We ran r2SCAN on an O atom (neighbours Ga at 1.86 Å (which has 4 O), Zn at 2.07 Å (4 O), Ga at 2.18 Å (5 O), In at 2.27 Å (5 O); 2.53 Å from the defect) at an O vacancy (charge +1; the missing O was bonded to 1 In, 1 Ga and 1 Zn; nearest metals Ga at 1.8 Å, In at 2.1 Å, Zn at 2.7 Å, Zn at 3.0 Å and Ga at 3.4 Å) in amorphous InGaZnO4 (remark: not checked against measurements; a learned potential made the glass; this form is never the stable one in HSE06) and found that its one-third of the trace of the ¹⁷O hyperfine tensor is -101 MHz, its ¹⁷O hyperfine principal value (smallest in magnitude) is -88.0 MHz, its ¹⁷O hyperfine principal value (intermediate in magnitude) is -88.0 MHz and its largest-magnitude ¹⁷O A-tensor principal component is -127 MHz. When an O atom (bonded to O, and to Ru of the surface) of intact adsorbed O3 on Ru(0001), with a quarter layer of O in hcp hollows (2×2) (coverage 0.99 per nm²) is calculated with PBEsol ΔSCF on r2SCAN+rVV10 geometries (remark: not checked against measurements; at best metastable, as a reacted form is lower), the O 1s BE shift vs. O bound to O in O3(g), with the adsorbate-free surface's work function added is -5.35 eV. When a native oxygen interstitial in α-quartz silica (space group P3221) (charge +1, spin 1/2, about C1 symmetry, nucleus: Si with 4 O at 1.60 to 1.63 Å, 4.03 Å from the atom with the most spin) is calculated with PBEsol on HSE06 geometries (remark: the isotropic part lacks core polarization), the ²⁹Si isotropic hf coupling (A_xx + A_yy + A_zz)/3 is 0.81 MHz and the anisotropic part b of the silicon-29 hyperfine interaction (where A∥ = a + 2b) is -0.19 MHz. When the reaction Si-H* + Si3H8 → Si-SiH2(SiH3)* + SiH4 on Si(100)-(2×1), with one H on each dimer atom (1.18 nm² cell, gas at 10 Pa) is calculated with transition-state theory on HSE06-D3(BJ)//r2SCAN+rVV10 (remark: r2SCAN+rVV10 missed its lab check on sticking probabilities; with estimated vibrations), the base-10 logarithm of the unimolecular rate constant from the adsorbed state in s⁻¹ at 250 °C is -9.0. When a free-standing 2.9 nm thick (110) film of Mo (space group Im-3m) (13 atomic layers, 300 K, current along [1-1-1], by projection on atomic spheres) is calculated with r2SCAN, the ballistic conductance projected onto layer 7 from the top, normalized to the total is 7.0 %. When a free-standing (001) film of 12 cation layers cut from polar orthorhombic (Pca21) HfO2 (polar axis c, 1×2 cell, with 1 × (O²⁻ added on the positive face and O²⁻ taken off on the negative face) per 52 Å² cell) is calculated with one-shot HSE06 on r2SCAN+rVV10 orbitals and geometries (remark: not checked against measurements; the k-mesh can miss a band edge), the χ (bulk CBM, P⁺ surface) is 2.27 eV and the depth of the bulk conduction band minimum below the vacuum level of the negative polar face is 2.22 eV.